{"compound": "HCOOH* dissociation to CHOH* + O* on CH₂CHCH₂/Ir(211) with 1.8 CH₂CHCH₂ species/nm²", "system": "1.09 nm² cell", "method": "harmonic transition-state theory on rev-vdW-DF2", "remark": "this method missed its lab check on clean surfaces' barriers", "log10 of the rate constant of the forward reaction in s⁻¹ at 200 °C": 5.0, "log10 of the rate constant of the forward reaction in s⁻¹ at 300 °C": 6.3, "log10 of the rate constant of the forward reaction in s⁻¹ at 400 °C": 7.2, "log₁₀(k_−1/s⁻¹), reverse step, per site with θ = 1 for each reacting adsorbate, T = 300 °C": 1.6}
{"compound": "4H-carborundum", "system": "B(Si)–v(Si) center, in its lowest form at each charge", "method": "HSE06", "remark": "the spin is unsure; the pair may not be bound; not checked against measurements", "E_f(strained) − E_f(unstrained) for q = -3 at E_F = E_VBM, hydrostatic ΔV/V_0 = -1.5% [meV]": -50, "E_f(strained) − E_f(unstrained) for q = -3 at E_F = E_VBM, hydrostatic ΔV/V_0 = +1.5% [meV]": 32, "formation energy at -2% (001) biaxial strain relative to the unstrained crystal, charge state -3, Fermi level at the valence band maximum [meV]": -492, "formation energy at +2% (001) biaxial strain relative to the unstrained crystal, charge state -3, Fermi level at the valence band maximum [meV]": -259, "E_form(ε = -1%) − E_form(ε = 0), uniaxial σ ∥ [100], q = -3, E_F = E_V, lowest-energy orientation [meV]": -269, "E_form(ε = +1%) − E_form(ε = 0), uniaxial σ ∥ [100], q = -3, E_F = E_V, lowest-energy orientation [meV]": -125}
{"compound": "an SnS-type monolayer of SnGeSSe (Ge and Se above, Sn and S below)", "system": "relaxed from a polar start", "method": "PBEsol", "remark": "not checked against measurements", "mean effective charge of a metal cation over its polar off-centre shift [e]": 5.3}
{"compound": "Ag_i in amorphous Si₄O₅N₂", "system": "charge -1, mean over cells' lowest sites", "method": "r2SCAN", "remark": "a learned potential made the glass", "QTAIM charge of Ag [e]": 0.25, "N↑ − N↓ [Bohr magnetons]": 0.0}
{"compound": "extra H₂O molecule, whole or dissociated into two OH groups, in amorphous Ga-Zn oxide (Ga:Zn = 5:1)", "system": "mean over sites beside voids", "method": "r2SCAN", "remark": "a learned potential made the glass; not checked against measurements, and a related check on crystals missed", "E(2 OH) − E(intact molecule) [eV]": -0.04}
{"compound": "amorphous Al₂O₃ surface at a coverage of 7.2 OH per nm²", "system": "Si atom (bonded to 3 O and C) of intact adsorbed SiPh(OMe)3, coverage 0.45 per nm²", "method": "PBEsol ΔSCF on r2SCAN+rVV10 geometries", "remark": "its lab check passed, but had no case like this; one small patch, and a learned potential made the glass; the surface is metastable, as it has a lower form", "binding energy E_b of the silicon 2p3/2 level with respect to the vacuum level of the surface without adsorbates (calibrated to one measured line) [eV]": 107.66}
{"compound": "fluorinated In₂O₃(111) surface of the bixbyite phase at a F coverage of 3.4 nm⁻²", "system": "reaction In(CH3COO)3* → In vacancy + In(CH3COO)3(g) at a top In atom (originally bonded to 3 O and 3 F), 1.78 nm² cell", "method": "ωB97M-V//r2SCAN+rVV10", "remark": "not checked against measurements; a state may be metastable", "etch product desorption energy [eV]": 5.82}
{"compound": "amorphous InGaZnO_x (In/Ga/Zn molar ratio 3/2/1)", "system": "O atom (bonded to 3 In; 3.18 Å from the defect) at an O vacancy holding one H (charge -1; as H on metal; the missing O was bonded to 2 In and 2 Ga; nearest metals Ga at 1.6 Å, Ga at 1.7 Å, In at 2.5 Å, In at 2.9 Å and In at 3.5 Å)", "method": "r2SCAN", "remark": "not checked against measurements; a learned potential made the glass; metals trap two of the electrons, and in HSE06 such forms are almost never as stable as charge +1; includes a lasting rearrangement of the glass; without the cell's charged background, about 0.2 eV higher per unit of positive charge; with the core hole its sign may differ", "O 1s binding energy shift in the initial-state approximation, relative to the O mean in the pristine film [eV]": 0.06, "initial-state O 1s core-level binding energy shift relative to the same atom in the defect-free structure [eV]": 0.27}
{"compound": "a single Cu adatom at a B step (with a triangular microfacet) of Ni(111)", "method": "RPBE", "step-foot site energy referenced to the terrace [eV]": -0.517}
{"compound": "hafnium zirconate (HfZrO₄)", "space_group": "P2₁, no. 4", "system": "Ag(Hf) defect, an ordered alloy, with the pure elements as reservoirs", "method": "r2SCAN with HSE06 band edges", "remark": "not checked against measurements", "midgap formation energy [eV]": 10.66, "most stable charge state with the Fermi level at midgap [e]": -2}
{"compound": "monoclinic zirconium(IV) oxide", "space_group": "P2₁/c, no. 14", "system": "Al(Zr)–Hf(Zr) center, charge 0, spin 1/2, about C1 symmetry, nucleus: Zr with 7 O at 2.03 to 2.33 Å, 2.33 Å from the atom with the most spin", "method": "DD-PBE0 on HSE06 geometries", "remark": "a lower, rearranged state exists", "quadrupole interaction constant eQV_zz/h for zirconium-91 [MHz]": -35.0, "site spin magnetisation (Voronoi-cell integration) [electrons]": -0.010}
{"compound": "m-hafnium(IV) oxide", "system": "S(O)–Fᵢ center, charge 0, spin 1/2, on the O site with 3 Hf at a mean 2.08 Å, about C1 symmetry, nucleus: O with 4 Hf at 2.16 to 2.31 Å, 2.94 Å from the atom with the most spin", "method": "r2SCAN on HSE06 geometries", "remark": "this charge is never the stable one; in a test radical the isotropic part was over 25% off the all-electron value", "¹⁷O isotropic hyperfine coupling constant [MHz]": -11.0, "axial component of the ¹⁷O hyperfine tensor, (A∥ − A_iso)/2 [MHz]": -3.28}
{"compound": "substitutionally I-doped w-CdS (P6₃mc), I_S at 2.78% site fraction of the S sublattice, 5.5×10²⁰ cm⁻³", "system": "periodic array of neutral dopants, at the undoped r2SCAN+rVV10 lattice, no spin-orbit coupling", "method": "LAK on r2SCAN geometries", "remark": "not checked against measurements", "Fermi level position above the conduction band edge of the undoped host in the rigid-band approximation (RBA) at the same electron count [eV]": 0.887, "N(E_F) of the undoped host with rigid bands filled to the same electron concentration [per eV per cm³]": 1.3e+21}
{"compound": "AlN(0001) surface precovered with 3/4 ML NH₂ and 1/4 ML NH₃ atop Al, with 6.0 HCl per nm² then adsorbed", "system": "removal of one surface atom as NH3(g), 1.00 nm² cell", "method": "rev-vdW-DF2//r2SCAN+rVV10", "remark": "not checked against measurements; an upper bound; the polar slab has an unscreened field", "energy cost of removal at the easiest site found, with any ligands abstracted from the surface [eV]": 0.69}
{"compound": "BPSG with an atomic ratio B:P:Si = 3:2:14 (modeled as Si₂₈B₆P₄O₇₅)", "system": "reaction P-O + HCl → P-Cl + H-O of one molecule with one P-O bond, at one 1.56 Å bond picked as typical, with the attacked P bonded to 4 O, and the leaving O to 1 P and 1 Si at an angle of 147° to the bond, at the transition state", "method": "r2SCAN+rVV10", "remark": "the glass is a bond-switching model", "Bader atomic charge Q of the attacked phosphorus centre [e]": 3.42, "Bader charge on the leaving O atom [e]": -1.45, "atoms-in-molecules (AIM) net charge of the molecule's chlorine [e]": -0.56, "partial charge (Bader) on the transferred H [e]": 0.65}
{"compound": "gaseous GeMe3Cl", "system": "name: chlorotrimethylgermane", "method": "binary-encounter-Bethe (BEB) theory on G0W0 levels//ωB97X-D3(BJ)", "remark": "not checked against measurements", "total electron-impact ionization cross section Q_ion(100 eV) [Å²]": 15.9, "total electron-impact ionization cross section Q_ion(200 eV) [Å²]": 12.2, "total electron-impact ionization cross section Q_ion(500 eV) [Å²]": 6.96, "total electron-impact ionization cross section Q_ion(1000 eV) [Å²]": 4.16}
{"compound": "cubic cadmium(II) telluride (CdTe)", "space_group": "F4̄3m, no. 216", "system": "in compression along [111], other stresses relaxed", "method": "r2SCAN", "stored elastic energy at 12% strain in compression [meV atom⁻¹]": 78.3, "stored elastic energy at 14% strain in compression [meV atom⁻¹]": 105.4, "stored elastic energy at 16% strain in compression [meV atom⁻¹]": 136.3, "stored elastic energy at 18% strain in compression [meV atom⁻¹]": 170.8, "stored elastic energy at 20% strain in compression [meV atom⁻¹]": 208.8, "stored elastic energy at 22% strain in compression [meV atom⁻¹]": 250.4}
{"compound": "the aqueous reaction S(O)2(OH)(OOH) + SiH2(OH)(AsH2) → H2SO4 + SiH2(OH)(OAsH2)", "system": "undissociated molecules at 1 mol/L in pure water, no explicit solvent", "method": "DLPNO-CCSD(T)/CBS//B3LYP-D4 plus ωB97M-V/SMD solvation", "remark": "checked against only a few measurements", "G(products) − G(reactants) at 25 °C [kJ/mol]": -412.5}
{"compound": "wurtzite gallium mononitride", "space_group": "P6₃mc, no. 186", "system": "As(N)–Fe(Ga) center, charge 0, spin 5/2, about C3v symmetry, nucleus: Ga with 4 N at 1.94 to 1.96 Å, 3.22 Å from the atom with the most spin, mean of 6 alike", "method": "HSE06", "remark": "the isotropic part lacks core polarization", "smallest-magnitude principal value of the ⁶⁹Ga hyperfine tensor [MHz]": 6.19, "intermediate-magnitude principal value of the ⁶⁹Ga hyperfine tensor [MHz]": 6.83, "gallium-69 hyperfine parameter along the principal axis of strongest coupling [MHz]": 9.40}
{"compound": "quartz (silicon(IV) oxide)", "space_group": "P3₂21, no. 154", "system": "S(O)–Fᵢ center, charge 0, spin 1/2, about C1 symmetry, nucleus: Si with 3 O at 1.60 to 1.61 Å and 1 S at 2.09 Å, 2.09 Å from the atom with the most spin", "method": "r2SCAN on HSE06 geometries", "remark": "the isotropic part lacks core polarization", "isotropic hyperfine constant a(²⁹Si) [MHz]": 29.8, "²⁹Si anisotropic HFCC A_aniso (A∥ = A_iso + 2A_aniso) [MHz]": -0.67}
{"compound": "aqueous conversion of [Pb(CH2N5)(OH)(H2O)3] (roughly square pyramidal, singlet, ligand bound by 1 ring N) to [Pb(CH2N5)(OH)(H2O)2] (seesaw, singlet, ligand bound by 1 ring N)", "system": "balanced by liquid water; ligand, in any protonation state: 5-aminotetrazolate", "method": "r2SCAN-D4/SMD//B3LYP-D4 with no outer waters", "remark": "not checked against measurements", "standard Gibbs energy change at 25 °C [kJ/mol]": -7.5}
{"compound": "(0001)-oriented beta-Si₃N₄ with surface concentrations of 6.0 NH₂/nm2 and 6.0 NH/nm2", "system": "reaction N-SiH2(NMe2)* + NH3 → N-SiH2(NH2)* + HNMe2 (co-reactant's ligand exchange; following N-H* + SiH2(NMe2)2 → N-SiH2(NMe2)* + HNMe2; the grafted Si is bonded to one NH of the surface), 1.50 nm² cell", "method": "transition-state theory on HSE06-D3(BJ)//r2SCAN+rVV10 with a CCSD(T) cluster correction", "remark": "r2SCAN+rVV10 missed its lab check on barriers", "log10 k for the surface reaction of the adsorbed reactant (k in s⁻¹, 300 °C)": -3.3, "log10 k for the surface reaction of the adsorbed reactant (k in s⁻¹, 400 °C)": -1.4}
{"compound": "HF/Si(111)-(2×2) (adatoms plus rest atoms) at 7.8 HF nm⁻², from the clean surface", "system": "removal of one surface atom as SiF3(g), 1.53 nm² cell", "method": "rev-vdW-DF2//r2SCAN+rVV10", "remark": "not checked against measurements; a rebuilt layer, which a real surface needn't reach; an upper bound", "energy cost of removal at the easiest site found, with any ligands abstracted from the surface [eV]": 2.82}
{"compound": "(110) surface of molybdenum with a 2×1 superstructure of oxygen in threefold hollows at half-monolayer coverage", "system": "C atom (bonded to H, 2 C and Hf; one of 10 alike) of intact adsorbed HfCp2Cl2, coverage 0.89 per nm²", "method": "RPBE ΔSCF on r2SCAN+rVV10 geometries", "remark": "not checked against measurements; the hole is probably overscreened in this small cell", "core-level C 1s binding-energy shift (relative to C bonded to H, 2 C and Hf in gaseous HfCp2Cl2, after adding the adsorbate-free surface's work function) [eV]": -0.33}